First-principles data

PBEsol run on the Si vacancy on Si-terminated C11b WSi2(101), ideal cut, lowest-energy termination (remark: not checked against measurements; this ideal face wouldn't be stable in equilibrium; may not be converged with the cell's size) finished: effective formation energy (against the bulk, stoichiometric crystal at 300 °C) = 2.06 eV
PBEsol run on the Si adatom on Si-terminated MnP-type PdSi(001), ideal cut, lowest-energy termination (remark: not checked against measurements; a lower form of the defect may exist; may depend on the cell's size; may not be converged with the cell's size; this ideal face wouldn't be stable in equilibrium) finished: effective formation energy (against the bulk, stoichiometric crystal at 300 °C) = -1.37 eV